Relaxed structures from a DFT study of these cases:
- a Ga vacancy with added H near the interface of amorphous HfO2 on amorphous InGaZnO4
- a Ga vacancy near the interface of amorphous HfO2 on amorphous InGaZnO4

They can include metastable forms and reference structures, such as a clean host or a free molecule. Learned potentials proposed many of the starting structures, and made any amorphous part.

A periodic cell (Ga19HHf40In20O160Zn20, charge -2), relaxed in r2SCAN:
260
Lattice="11 0 0 0 11 0 0 0 26.3517" pbc="T T T"
O 7.888 1.077 0.044
O 6.046 8.448 0.072
In 1.705 9.383 0.258
O 5.181 0.164 0.447
O 4.387 5.748 0.356
O 3.425 8.316 0.616
Ga 0.893 4.384 0.738
In 9.537 2.204 0.886
O 10.386 5.631 0.855
Zn 5.203 2.088 0.991
O 0.182 8.002 1.16
O 7.627 9.816 1.519
O 7.214 5.48 1.6
Zn 6.96 7.525 1.555
In 4.872 9.621 1.773
In 1.881 1.158 1.885
In 9.683 9.555 1.894
O 0.723 10.371 1.865
O 0.711 2.907 1.997
O 1.836 5.433 2.033
Zn 7.26 0.636 2.067
In 3.634 6.651 2.088
O 3.659 2.288 2.245
Ga 9.018 5.557 2.192
O 6.626 2.476 2.311
O 8.736 7.468 2.349
O 9.218 3.731 2.641
Ga 0.676 6.862 2.551
O 9.217 0.963 2.686
O 5.325 7.804 2.724
O 3.228 10.592 2.67
Zn 6.211 4.263 2.778
Zn 3.11 3.897 3.104
O 2.019 7.947 3.132
O 4.634 5.101 3.369
O 5.848 10.901 3.406
Ga 1.744 9.765 3.533
Zn 4.237 0.992 3.72
O 10.461 5.985 3.657
Zn 8.156 2.48 3.832
In 0.101 3.896 3.813
O 10.179 9.315 3.962
O 1.214 0.695 4.08
In 10.189 0.392 4.611
O 7.566 5.892 4.573
In 5.676 6.968 4.623
In 8.996 7.597 4.556
O 2 4.085 4.669
Ga 6.784 10.315 4.866
O 3.609 6.803 4.998
O 7.108 8.549 4.954
O 6.787 3.138 5.07
O 10.192 2.703 5.227
O 8.165 0.571 5.27
O 2.471 9.706 5.263
O 3.727 1.783 5.408
Ga 7.136 4.7 5.928
In 3.352 4.963 5.948
Ga 2.975 8.152 6.041
In 2.045 0.653 6.132
Zn 5.428 2.097 6.11
O 5.934 0.032 6.359
O 5.476 5.441 6.39
O 9.657 7.561 6.545
O 0.032 10.724 6.476
O 4.671 8.43 6.838
Zn 0.17 8.791 6.882
Ga 10.599 3.158 6.991
O 1.588 7.465 6.965
Ga 7.745 0.931 7.105
O 8.175 4.836 7.438
O 10.887 4.891 7.536
Ga 4.846 10.11 7.536
O 0.985 2.002 7.604
Ga 9.459 6.173 7.71
Zn 5.598 6.945 7.688
O 6.465 2.177 7.752
O 9.193 2.157 7.768
O 3.123 10.705 7.796
O 2.918 4.679 7.942
O 8.512 10.556 8.062
Zn 1.427 6 8.294
In 10.442 0.427 8.447
O 7.255 7.228 8.631
O 0.554 9.563 8.817
In 7.821 3.401 8.998
O 5.792 10.352 9.086
Zn 1.979 2.394 9.207
O 4.579 6.449 9.257
In 7.689 9.127 9.285
Ga 4.191 4.514 9.423
O 9.98 6.8 9.396
Ga 2.315 10.009 9.363
Zn 5.521 1.41 9.498
O 3.946 2.652 9.577
O 1.507 7.183 9.88
O 6.108 4.431 10.059
Ga 0.024 8.38 10.218
O 3.587 8.944 10.192
O 2.093 0.562 10.265
O 7.226 1.885 10.334
O 10.152 0.94 10.416
In 6.394 6.533 10.549
Ga 3.258 7.072 10.486
O 9.053 3.965 10.645
O 9.276 9.132 10.72
O 3.039 5.2 10.82
Ga 9.638 5.704 10.847
Ga 5.072 9.866 10.944
O 1.343 2.869 10.975
O 6.506 8.692 11.064
O 5.035 0.644 11.32
In 8.437 0.591 11.443
Zn 0.61 0.332 11.618
In 3.328 1.755 11.626
O 0.908 9.368 11.573
O 8.168 6.43 11.682
Zn 6.873 3.264 11.781
Ga 1.773 4.357 11.917
O 0.079 5.338 11.906
O 4.692 6.772 11.991
H 3.432 8.994 12.364
In 10.011 3.156 12.456
In 8.492 8.492 12.643
O 3.465 3.561 12.728
Ga 4.419 5.109 12.784
O 4.21 9.418 12.755
O 8.072 2.135 12.902
O 7.739 10.474 12.999
O 10.864 1.377 13.099
O 6.191 4.491 13.119
Zn 0.927 8.489 13.22
O 2.594 0.784 13.348
O 10.247 7.541 13.431
Zn 5.447 7.986 13.447
O 2 6.692 13.458
O 0.976 3.856 13.628
Zn 7.765 5.774 13.697
O 9.369 4.595 13.944
O 7.187 7.592 13.933
Hf 0.155 5.801 14.086
Zn 3.32 10.268 14.343
Hf 1.368 1.964 14.443
Hf 7.431 0.86 14.608
O 4.296 5.553 14.658
O 1.878 8.889 14.855
O 5.651 2.231 15.036
O 4.638 8.265 15.241
Hf 5.66 4.209 15.316
Hf 2.964 7.066 15.254
O 8.797 10.791 15.513
O 0.732 0.328 15.645
O 8.433 2.34 15.655
O 7.322 5.181 15.689
O 6.01 10.816 15.711
O 2.84 2.539 15.819
O 1.624 5.61 15.809
O 0.04 2.752 15.879
O 10.171 5.997 15.902
Hf 9.201 4.193 16.134
O 3.402 10.685 16.212
Hf 9.954 1.046 16.473
Hf 4.532 1.282 16.508
Hf 5.784 9.036 16.727
Hf 1.262 9.705 16.754
O 7.468 8.048 16.907
O 10.774 8.222 17.131
O 2.374 7.792 17.16
O 5.348 4.225 17.27
Hf 1.736 3.299 17.424
Hf 0.578 6.372 17.407
O 10.879 4.3 17.612
O 5.048 7.373 17.833
O 10.441 10.555 17.842
O 8.31 4.571 17.93
O 5.854 1.456 18.035
Hf 6.754 6.076 18.031
Hf 9.009 8.75 18.095
O 9.343 1.954 18.245
O 3.462 2.265 18.251
O 2.2 10.213 18.409
O 2.101 5.091 18.527
O 5.113 9.878 18.541
O 7.941 10.388 18.593
O 1.029 1.973 18.686
Hf 3.536 8.473 18.976
Hf 5.214 3.219 19.107
O 8.115 7.142 19.127
Hf 9.809 3.767 19.252
O 10.6 6.085 19.292
Hf 9.643 0.444 19.597
O 5.837 5.284 19.616
Hf 6.298 0.236 19.73
Hf 2.552 0.84 19.661
O 1.678 7.745 19.706
O 9.964 8.826 19.969
O 6.837 2.517 20.148
Hf 1.39 5.725 20.333
O 4.554 1.274 20.364
O 8.645 4.787 20.514
O 0.47 0.159 20.611
O 4.283 7.591 20.625
O 2.994 9.921 20.625
O 9.661 2.218 20.735
O 4.152 3.839 20.747
O 0.418 4.013 20.719
Hf 9.266 6.715 20.843
O 8.103 0.182 20.924
Hf 0.791 9.106 21.002
O 2.261 1.981 21.377
O 5.982 9.924 21.445
Hf 4.689 5.722 21.523
Hf 7.556 3.546 21.699
O 0.16 7.002 21.732
Hf 0.363 2.23 21.837
O 7.903 7.835 21.821
O 2.561 5.926 21.947
O 6.524 5.22 22.228
Hf 4.18 9.245 22.227
Hf 4.127 2.346 22.281
Hf 7.91 9.782 22.373
O 2.062 8.691 22.594
O 10.067 9.544 22.573
O 4.032 0.253 22.824
O 8.961 5.641 22.846
O 6.166 2.439 22.862
O 5.086 7.408 23.062
O 8.726 2.897 23.236
O 4.164 4.3 23.169
O 0.608 0.824 23.446
Hf 1.536 6.951 23.393
O 0.406 3.403 23.496
Hf 7.27 6.735 23.518
O 8.519 0.127 24.006
O 7.268 8.771 24.097
O 3.262 2.157 24.278
Hf 9.708 4.435 24.317
Hf 10.409 10.427 24.361
O 6.126 0.32 24.545
Hf 7.322 2.004 24.549
O 3.966 9.301 24.478
O 0.11 6.039 24.581
O 2.965 6.347 24.653
Hf 4.126 0.273 24.847
O 5.912 5.861 24.831
O 0.619 8.663 24.905
Hf 1.195 2.094 24.985
Hf 3.995 4.364 25.131
O 8.506 6.396 25.235
Hf 4.588 7.443 25.246
O 8.252 3.621 25.583
O 5.569 3.1 25.708
Hf 7.294 10.048 25.763
O 10.789 0.84 25.91
O 10.761 3.38 25.921
Hf 10.177 7.292 25.855
O 9.303 9.269 25.905
O 2.265 3.718 26.014
O 2.377 0.441 26.102
Zn 6.861 4.846 26.177

A periodic cell (Ga19HHf40In20O160Zn20, charge -1, net moment 1 μB), relaxed in r2SCAN:
260
Lattice="11 0 0 0 11 0 0 0 26.3517" pbc="T T T"
O 7.881 1.048 0.06
O 6.061 8.4 0.109
In 1.726 9.315 0.238
O 4.391 5.715 0.44
O 5.18 0.096 0.47
Ga 0.884 4.344 0.714
O 3.445 8.271 0.673
In 9.54 2.168 0.891
O 10.39 5.608 0.903
Zn 5.238 2.035 0.998
O 0.208 7.974 1.122
O 7.636 9.788 1.534
Zn 6.991 7.518 1.606
O 7.192 5.439 1.7
In 4.841 9.579 1.823
In 1.887 1.053 1.908
In 9.701 9.566 1.869
O 0.747 10.306 1.854
O 0.759 2.856 1.988
O 1.857 5.376 1.98
Zn 7.272 0.612 2.062
O 3.662 2.167 2.199
In 3.652 6.61 2.213
Ga 9.004 5.532 2.255
O 8.795 7.474 2.328
O 6.626 2.438 2.359
Ga 0.66 6.775 2.468
O 9.258 0.878 2.659
O 9.231 3.679 2.653
O 5.372 7.767 2.792
O 3.201 10.463 2.836
Zn 2.955 3.785 2.907
Zn 6.2 4.226 2.92
O 1.988 7.84 3.126
O 5.852 10.877 3.398
O 4.509 4.898 3.468
Ga 1.61 9.629 3.583
Zn 4.234 0.951 3.721
O 10.473 5.948 3.653
In 0.107 3.856 3.8
Zn 8.145 2.471 3.855
O 10.342 9.32 3.936
O 1.217 0.665 4.096
O 7.682 6.024 4.547
In 10.195 0.404 4.616
O 1.998 4.035 4.589
In 9.149 7.625 4.553
In 5.805 7.231 4.771
Ga 6.848 10.421 4.848
O 3.684 6.857 4.945
O 6.775 3.319 5.027
O 7.314 8.695 4.989
O 8.175 0.725 5.241
O 10.199 2.694 5.237
O 3.742 1.766 5.389
O 2.075 9.477 5.426
In 3.657 4.846 5.554
Ga 7.282 4.848 5.91
In 2.01 0.673 6.092
Zn 5.427 2.209 6.074
Ga 3 8.054 6.117
O 5.969 0.137 6.317
O 5.65 5.642 6.319
O 9.918 7.553 6.513
O 10.971 10.772 6.518
O 4.77 8.509 6.697
Zn 0.38 8.825 6.869
Ga 10.62 3.145 6.985
Ga 7.726 1.021 7.107
O 8.342 4.933 7.418
O 1.842 7.478 7.406
O 0.036 4.847 7.549
Ga 4.867 10.186 7.456
O 0.992 1.994 7.612
O 3.281 4.522 7.567
O 6.46 2.299 7.708
Ga 9.713 6.206 7.717
Zn 5.574 7.006 7.727
O 3.124 10.742 7.68
O 9.188 2.216 7.788
Zn 1.747 5.654 8.111
O 8.444 10.636 8.083
In 10.388 0.449 8.453
O 7.223 7.292 8.67
O 0.561 9.592 8.886
In 7.8 3.505 8.954
O 5.724 10.466 9.027
Zn 2.006 2.327 9.188
Ga 4.21 4.554 9.249
O 4.511 6.475 9.232
Ga 2.359 10.035 9.235
In 7.504 9.225 9.275
O 10.167 6.861 9.429
Zn 5.499 1.428 9.481
O 3.926 2.709 9.581
O 6.092 4.504 9.995
O 3.59 8.935 10.006
O 2.453 5.329 10.098
O 2.186 0.534 10.238
O 7.195 1.963 10.293
Ga 10.876 8.601 10.337
O 10.122 0.988 10.435
Ga 3.187 7.127 10.51
O 8.974 4.049 10.649
In 6.341 6.608 10.563
O 9.109 9.221 10.684
Ga 9.614 5.787 10.835
O 1.272 2.771 10.977
O 1.405 7.652 10.988
O 6.364 8.742 11.048
Ga 4.862 9.853 11.116
O 5.03 0.676 11.324
In 8.332 0.59 11.354
Zn 0.698 0.562 11.54
In 3.381 1.86 11.598
Ga 1.687 4.43 11.648
Zn 6.904 3.355 11.732
O 8.159 6.517 11.677
O 0.009 5.261 11.906
O 4.537 6.7 11.866
O 0.362 9.679 11.912
O 3.41 3.891 12.275
In 9.961 3.234 12.46
In 8.601 8.533 12.704
O 4.17 9.388 12.781
O 8.088 2.153 12.862
Ga 4.463 5.206 12.901
Zn 1.191 8.27 12.902
O 7.759 10.499 12.983
O 6.199 4.507 13.139
O 10.767 1.346 13.194
O 2.517 0.941 13.257
O 10.347 7.484 13.39
O 2.042 6.571 13.474
Zn 5.509 8.278 13.469
H 10.206 0.676 13.619
O 0.956 3.77 13.559
Zn 7.759 5.823 13.727
O 7.185 7.646 13.904
O 9.352 4.616 13.977
Hf 0.176 5.763 14.118
Zn 3.24 10.289 14.158
Hf 7.416 0.889 14.589
Hf 1.442 2.045 14.553
O 4.296 5.495 14.738
O 1.866 8.827 14.762
O 5.617 2.221 15.029
Hf 2.991 7.099 15.276
O 4.7 8.203 15.32
O 8.913 10.874 15.339
Hf 5.702 4.197 15.385
O 0.726 0.366 15.621
O 8.383 2.363 15.684
O 7.34 5.211 15.715
O 2.874 2.62 15.84
O 1.645 5.611 15.837
O 6.072 10.806 15.752
O 0.008 2.779 15.885
O 10.193 5.993 15.926
O 3.347 10.742 16.041
Hf 9.202 4.209 16.173
Hf 9.953 1.074 16.495
Hf 4.558 1.233 16.513
Hf 1.288 9.716 16.69
Hf 5.848 8.999 16.765
O 7.527 8.007 16.922
O 10.809 8.226 17.137
O 2.406 7.807 17.151
O 5.378 4.212 17.317
Hf 0.603 6.381 17.437
Hf 1.77 3.335 17.497
O 10.902 4.302 17.648
O 10.445 10.557 17.812
O 5.098 7.366 17.899
O 5.867 1.436 18.045
O 8.325 4.564 17.963
Hf 6.768 6.059 18.099
Hf 9.045 8.717 18.128
O 9.339 1.946 18.269
O 3.474 2.239 18.254
O 2.242 10.23 18.339
O 5.097 9.887 18.516
O 2.131 5.102 18.568
O 7.947 10.356 18.567
O 1.035 1.988 18.709
Hf 3.543 8.465 18.989
Hf 5.22 3.184 19.143
O 8.121 7.131 19.18
Hf 9.828 3.745 19.285
O 10.601 6.086 19.317
Hf 9.66 0.412 19.607
Hf 6.31 0.215 19.738
Hf 2.559 0.812 19.666
O 5.85 5.246 19.669
O 1.671 7.738 19.696
O 9.977 8.847 19.981
O 6.844 2.474 20.165
O 4.558 1.245 20.371
Hf 1.388 5.731 20.376
O 8.655 4.753 20.548
O 0.497 0.131 20.596
O 4.272 7.565 20.645
O 2.995 9.894 20.608
O 0.429 4.005 20.737
O 9.684 2.18 20.751
O 4.158 3.806 20.782
O 8.112 0.143 20.914
Hf 9.265 6.679 20.892
Hf 0.795 9.09 21.025
O 2.271 1.952 21.385
O 5.984 9.896 21.443
Hf 4.683 5.694 21.564
Hf 7.537 3.519 21.721
O 0.167 6.992 21.757
O 7.902 7.808 21.85
Hf 0.379 2.21 21.854
O 2.56 5.91 21.987
Hf 4.182 9.2 22.241
Hf 4.123 2.308 22.309
O 6.519 5.188 22.27
Hf 7.905 9.758 22.385
O 2.079 8.666 22.601
O 10.067 9.528 22.574
O 4.033 0.199 22.836
O 6.158 2.401 22.874
O 8.961 5.638 22.873
O 5.092 7.369 23.086
O 4.158 4.266 23.207
O 8.706 2.883 23.255
O 0.61 0.793 23.45
Hf 1.537 6.94 23.444
O 0.398 3.371 23.513
Hf 7.251 6.71 23.551
O 8.512 0.103 24.012
O 7.259 8.747 24.115
O 3.256 2.097 24.288
Hf 9.694 4.405 24.334
Hf 10.398 10.404 24.367
O 3.959 9.249 24.511
O 6.119 0.294 24.57
Hf 7.303 1.986 24.575
O 0.101 6.005 24.608
O 2.961 6.324 24.703
Hf 4.12 0.225 24.863
O 5.895 5.821 24.881
O 0.613 8.619 24.887
Hf 1.199 2.055 24.994
Hf 4.013 4.343 25.17
O 8.483 6.346 25.274
Hf 4.587 7.408 25.316
O 8.242 3.597 25.612
O 5.573 3.055 25.723
Hf 7.277 10.014 25.784
O 10.788 0.808 25.917
O 10.75 3.348 25.926
Hf 10.157 7.264 25.867
O 9.302 9.245 25.907
O 2.268 3.68 26.004
O 2.378 0.376 26.113
Zn 6.877 4.843 26.247

A periodic cell (Ga19HHf40In20O160Zn20, charge -1, net moment 1 μB), relaxed in r2SCAN:
260
Lattice="11 0 0 0 11 0 0 0 26.3517" pbc="T T T"
O 7.868 1.042 0.055
O 6.051 8.39 0.104
In 1.725 9.306 0.223
O 4.388 5.701 0.434
O 5.181 0.083 0.466
Ga 0.881 4.332 0.71
O 3.438 8.259 0.669
In 9.53 2.156 0.877
O 10.392 5.599 0.899
Zn 5.242 2.022 0.987
O 0.204 7.965 1.117
O 7.63 9.773 1.53
Zn 6.984 7.497 1.59
O 7.187 5.42 1.688
In 4.847 9.56 1.815
O 0.754 10.291 1.848
In 1.893 1.04 1.896
In 9.7 9.559 1.853
O 0.766 2.843 1.985
O 1.852 5.36 1.985
Zn 7.27 0.595 2.06
O 3.666 2.156 2.192
Ga 8.999 5.511 2.238
In 3.647 6.595 2.2
O 8.787 7.453 2.313
O 6.62 2.42 2.363
Ga 0.654 6.764 2.461
O 9.26 0.859 2.641
O 9.229 3.661 2.642
O 5.367 7.745 2.787
O 3.212 10.447 2.833
Zn 2.958 3.772 2.908
Zn 6.192 4.212 2.902
O 1.988 7.821 3.125
O 5.857 10.857 3.399
O 4.512 4.885 3.476
O 10.467 5.932 3.643
Ga 1.626 9.612 3.571
Zn 4.249 0.944 3.706
Zn 8.145 2.456 3.849
In 0.111 3.847 3.785
O 10.332 9.3 3.923
O 1.23 0.632 4.085
O 7.671 5.992 4.54
In 9.132 7.606 4.522
In 10.199 0.387 4.588
O 1.999 4.008 4.593
In 5.797 7.195 4.763
Ga 6.849 10.391 4.848
O 6.775 3.283 5.036
O 3.682 6.832 4.957
O 7.301 8.662 4.986
O 8.18 0.692 5.232
O 10.204 2.654 5.2
O 3.756 1.747 5.383
O 2.075 9.441 5.429
In 3.652 4.822 5.567
Ga 7.269 4.818 5.905
In 2.031 0.643 6.072
Zn 5.437 2.173 6.084
Ga 3.013 8.026 6.137
O 5.984 0.104 6.331
O 5.651 5.626 6.339
O 9.928 7.521 6.473
O 10.98 10.751 6.486
O 4.773 8.483 6.719
Zn 0.395 8.801 6.781
Ga 10.641 3.084 6.946
Ga 7.742 0.983 7.099
O 8.333 4.908 7.411
O 1.831 7.442 7.402
O 0.065 4.795 7.464
Ga 4.899 10.152 7.485
O 1.019 1.956 7.587
O 3.283 4.495 7.586
Ga 9.744 6.13 7.622
O 6.478 2.262 7.715
Zn 5.613 6.999 7.746
O 3.155 10.736 7.678
O 9.2 2.182 7.756
Zn 1.746 5.622 8.117
O 8.464 10.578 8.056
In 10.401 0.4 8.415
O 7.229 7.322 8.724
O 0.585 9.548 8.839
In 7.821 3.472 8.957
Zn 2.095 2.344 9.109
O 5.755 10.43 9.059
O 4.516 6.482 9.248
Ga 2.361 10.044 9.218
Ga 4.213 4.567 9.278
O 10.188 6.741 9.35
In 7.593 9.239 9.356
Zn 5.54 1.412 9.475
O 3.977 2.711 9.568
O 6.103 4.51 10.02
O 3.588 8.954 10.025
O 2.429 5.358 10.099
Ga 10.905 8.37 10.123
O 2.166 0.553 10.213
O 7.218 1.96 10.306
O 10.087 0.959 10.351
Ga 3.154 7.142 10.513
O 8.985 4.034 10.637
In 6.332 6.624 10.589
O 9.32 9.117 10.735
Ga 9.588 5.766 10.825
O 1.376 2.803 10.913
O 1.382 7.729 11.004
O 6.434 8.778 11.099
Ga 4.906 9.877 11.099
O 5.034 0.7 11.304
In 8.412 0.712 11.477
Zn 0.65 0.903 11.489
In 3.417 1.914 11.605
Zn 6.797 3.379 11.717
Ga 1.669 4.451 11.69
O 8.16 6.521 11.678
H 1.929 10.055 11.818
O 10.978 5.286 11.92
O 4.522 6.766 11.877
O 3.453 3.965 12.199
O 1.019 10.052 12.151
In 9.834 3.315 12.547
In 8.587 8.541 12.711
O 4.16 9.46 12.768
O 7.939 2.233 12.912
Ga 4.437 5.273 12.926
Zn 1.17 8.301 12.951
O 7.796 10.524 13.005
O 10.746 1.555 13.073
O 6.173 4.57 13.152
O 2.663 1.087 13.35
O 10.369 7.577 13.396
O 2.052 6.618 13.488
Zn 5.474 8.325 13.477
O 1.054 3.921 13.598
Zn 7.707 5.862 13.768
O 7.154 7.681 13.899
O 9.325 4.702 14.012
Hf 0.182 5.811 14.146
Zn 3.226 10.35 14.169
Hf 1.3 2.056 14.468
Hf 7.35 0.897 14.626
O 4.267 5.512 14.763
O 1.889 8.847 14.78
O 5.56 2.245 15.043
Hf 2.994 7.128 15.313
O 4.699 8.227 15.322
Hf 5.682 4.212 15.39
O 8.701 10.825 15.538
O 0.642 0.368 15.593
O 8.336 2.388 15.664
O 7.31 5.246 15.748
O 5.936 10.822 15.716
O 1.622 5.663 15.847
O 2.765 2.588 15.851
O 10.92 2.807 15.851
O 10.174 6.021 15.946
O 3.255 10.736 16.075
Hf 9.189 4.224 16.187
Hf 9.884 1.067 16.472
Hf 4.462 1.262 16.503
Hf 1.268 9.764 16.696
Hf 5.837 9.03 16.776
O 7.508 8.024 16.918
O 10.799 8.251 17.137
O 2.396 7.837 17.173
O 5.337 4.227 17.315
Hf 1.735 3.332 17.486
Hf 0.589 6.409 17.454
O 10.884 4.315 17.639
O 10.423 10.579 17.823
O 5.08 7.385 17.887
O 5.806 1.443 18.025
O 8.307 4.569 17.973
Hf 6.756 6.076 18.084
Hf 9.027 8.744 18.113
O 9.317 1.963 18.255
O 3.435 2.259 18.266
O 2.202 10.25 18.366
O 5.073 9.896 18.528
O 2.113 5.111 18.565
O 7.914 10.368 18.578
O 0.999 1.997 18.72
Hf 3.521 8.48 18.992
Hf 5.192 3.195 19.131
O 8.113 7.142 19.163
Hf 9.816 3.761 19.282
O 10.586 6.079 19.321
Hf 9.635 0.437 19.599
Hf 6.283 0.232 19.734
Hf 2.527 0.829 19.676
O 5.832 5.259 19.659
O 1.65 7.739 19.696
O 9.961 8.84 19.976
O 6.819 2.473 20.145
O 4.53 1.254 20.373
Hf 1.38 5.729 20.375
O 0.463 0.147 20.609
O 8.639 4.764 20.551
O 4.257 7.574 20.642
O 2.969 9.901 20.616
O 9.65 2.202 20.747
O 0.414 4.008 20.745
O 4.142 3.813 20.777
O 8.095 0.157 20.919
Hf 9.252 6.694 20.882
Hf 0.774 9.096 21.023
O 2.248 1.963 21.399
O 5.966 9.905 21.44
Hf 4.679 5.699 21.552
Hf 7.527 3.51 21.702
O 0.155 6.994 21.756
O 7.878 7.811 21.84
Hf 0.351 2.212 21.852
O 2.554 5.912 21.984
Hf 4.165 9.201 22.236
Hf 4.109 2.312 22.304
O 6.512 5.183 22.262
Hf 7.885 9.762 22.376
O 2.063 8.667 22.601
O 10.052 9.523 22.57
O 4.016 0.201 22.835
O 6.149 2.396 22.865
O 8.955 5.65 22.877
O 5.081 7.369 23.082
O 8.698 2.885 23.242
O 4.151 4.266 23.201
O 0.595 0.792 23.449
Hf 1.526 6.938 23.435
O 0.387 3.369 23.514
Hf 7.243 6.707 23.544
O 8.503 0.105 24.007
O 7.253 8.745 24.112
O 3.25 2.1 24.289
Hf 9.685 4.404 24.326
Hf 10.387 10.399 24.36
O 3.947 9.247 24.509
O 6.111 0.288 24.561
Hf 7.299 1.979 24.561
O 0.093 6.001 24.605
O 2.949 6.32 24.702
Hf 4.114 0.224 24.856
O 5.886 5.816 24.872
O 0.601 8.615 24.882
Hf 1.19 2.05 24.989
Hf 4.004 4.334 25.162
O 8.472 6.341 25.28
Hf 4.577 7.401 25.303
O 8.237 3.587 25.603
O 5.569 3.048 25.716
Hf 7.266 10.009 25.78
O 10.783 0.799 25.917
O 10.742 3.341 25.924
Hf 10.148 7.258 25.862
O 9.294 9.242 25.905
O 2.26 3.675 26
O 2.374 0.371 26.109
Zn 6.868 4.833 26.231
